Computed values

Calculations on PtFe2Ti3 (P4/mmm) with HSE06 (remark: doubtful: it includes the strain energy of another functional's geometry) yield an E_form of -0.3 eV atom⁻¹. With PBEsol, we obtain for Mo2W3Ta2 (R-3m) (biaxially strained by -2% in the (0001) plane) an electronic density of states near the Fermi level (within about 0.2 eV) of 0.386 states/eV per atom, a strain energy per atom of 16.16 meV per atom and a direction-averaged in-plane stress σip (positive for tension) of -8.062 GPa. Calculations on CsSe3 (P-1) (+2.4% [001] uniaxial strain) with r²SCAN yield a volume of 37 Å³/atom. With r²SCAN, we obtain for Sn2C13Si (P3m1) a density ρ of 4.785 g/cc, a nearest-neighbor distance averaged over all atoms of 1.645 Å, a unit-cell parameter a of 2.712 Å, a c-axis lattice parameter of 22.97 Å and an average distance from the C site to its 4 nearest neighbors of 1.747 Å. With PBEsol, we obtain for LaMn2GeSi (I4mm) (+0.5% biaxial strain in the (001) plane) an electronic density of states near the Fermi level (within about 0.2 eV) of 0.636 states/eV per atom, a spin polarisation near the Fermi level of -13.56 %, a maximum atom-resolved spin moment of 1.904 μ_B, a magnetocrystalline anisotropy energy E_MCA (positive favors an easy axis) of 0.380 meV per atom, a magnetocrystalline anisotropy energy density (positive for an easy axis) of 3.573 MJ/m³ and an orbital part of the moment on the most strongly magnetic element of 0.028 μ_B. Calculations on GaAg2Ca3 (P4/mmm) (ε_biax = +2% in the (100) plane, all other strains zero) with OFR2 yield an electronic density of states near the Fermi level (within about 0.2 eV) of 0.603 states/eV per atom. With r²SCAN, we obtain for Cu3Se2 (R32) (ε_biax = +3.6% in the (0001) plane, all other strains zero) a nearest-neighbor distance averaged over all atoms of 2.523 Å, a shortest Se–X distance (X in the first shell) of 2.523 Å and a distance from selenium to the furthest atom in its first coordination sphere of 2.529 Å. With HSE06, we obtain for calcium tin oxide (I4/mcm) an E_form of -2.3 eV atom⁻¹. With r²SCAN+rVV10, we obtain for Co11Si5 (Pm-3m) a net magnetic moment μ of 0.9 Bohr magnetons per atom. Calculations on Hg2ZnMgTe4 (I-42m) (biaxially strained by +1% in the (001) plane) with PBEsol yield a strain energy per atom of 0.840 meV per atom and a direction-averaged in-plane stress σip (positive for tension) of 0.420 GPa. With M05, we obtain for TaCd2N3 (C2/m) (+0.8% [100] uniaxial strain) a calculated Eg^dir of 2.954 eV. With rVV10, we obtain for Sn2GeSSe5 (P3m1) an elastic tensor component C44 of 7.51 GPa and a Voigt-Reuss-Hill Poisson ratio ν_VRH of 0.328. Calculations on MgYAsO (P4/nmm) with HSE06 yield a calculated Eg^dir of 1.896 eV and a hole effective mass mh* harmonically averaged over directions of 0.450 m0. With r²SCAN+SOC, we obtain for Re2SSeTe2 (P3m1) (remark: doubtful: it includes the strain energy of another functional's geometry) an E_form of 0.0 eV atom⁻¹. Calculations on Hf3Si3N8 (R3) with PET-OMat-S (machine-learned potential) yield a volume of 12 Å³/atom. Calculations on Au2AlGaSSe3 (P1) with PET-MAD-S 1.6 (machine-learned potential) yield an E_form of -0.6 eV atom⁻¹. With r²SCAN+D3(BJ), we obtain for Ga3SbSe2Te4 (Pm) (remark: doubtful) a k at 589 nm of 1.418. With PBEsol, we obtain for GaNiKF6 (P312) a volume of 15 Å³/atom. With PBEsol, we obtain for InFeO4 (P21/c) an electronic density of states near the Fermi level (within about 0.4 eV) of 0.303 states/eV per atom, a spin polarisation near the Fermi level of -12.61 % and a maximum atom-resolved spin moment of 2.148 μ_B. Calculations on Sn2HfS4Se2 (P-3m1) with PBEsol yield a me* of 0.43 m0. With HSE12s+SOC, we obtain for Bi2Sc6SbTe3 (C2/m) (biaxially strained by -3% in the (001) plane) a calculated band-gap energy of 0.0 eV. With r²SCAN, we obtain for ZnSnPbSe3 (I4mm) (at p = 3 GPa) a dilatation ΔV/V of -6.231 %. Calculations on CsReF6 (R-3) with PBEsol+SOC yield a net magnetic moment μ of 0.2 Bohr magnetons per atom. Calculations on Ni2AuCuIn8 (P422) (+1.5% shear strain between [001] and [110]) with r²SCAN+SOC yield an electronic density of states near the Fermi level (within about 0.4 eV) of 0.404 states/eV per atom. Calculations on ZnHg5Se5Te (Pmm2) with Stillinger-Weber (force field) yield a volume of 28 Å³/atom. With PBEsol+D3, we obtain for Ga2In2GeO8 (C2/m) (ε_biax = -3% in the (001) plane, all other strains zero) a calculated Eg^dir of 2.023 eV. Calculations on PbGe2SeTe2 (Cm) with LDA (remark: doubtful: it includes the strain energy of another functional's geometry) yield an E_form of -0.2 eV atom⁻¹. Calculations on Hf4TiSSe9 (Cm) with optB88-vdW (remark: doubtful: the gap is so narrow that the bands may be inverted) yield a me* of 0.71 m0. With HSE06, we obtain for CoPbNaH6 (F-43m) a me* of 0.60 m0. With PBEsol+DMFT, we obtain for GaNiLaSi (Cmcm) a long-time d-shell moment in the paramagnet (maximum over sites) of 0.042 μ_B, a largest instantaneous d-shell magnetic moment of 1.004 μ_B and a mass enhancement m*/m of 1.066. Calculations on Ca4Hf3O10 (I4/mmm) with MACE-MPA-0 (machine-learned potential) yield a volume of 14 Å³/atom. With PBEsol, we obtain for RhCo2Fe (I-4m2) (using the FeIr2Rh cell parameters) an electronic density of states near the Fermi level (within about 0.2 eV) of 1.284 states/eV per atom, an average Fermi velocity of 2.483 10⁵ m/s, a spin polarisation near the Fermi level of -61.00 %, a maximum atom-resolved spin moment of 2.847 μ_B, a magnetocrystalline anisotropy energy E_MCA (positive favors an easy axis) of 0.002 meV per atom and a magnetocrystalline anisotropy energy density (positive for an easy axis) of 0.028 MJ/m³.